We ran r2SCAN meta-GGA on CuAgTlAlS4 [I-4] and found that its volume is 21.7 Å3/atom.
When SrSi4O9 [No. 5] is calculated with HISS, the theoretical VBM–CBM gap is 7.60 eV.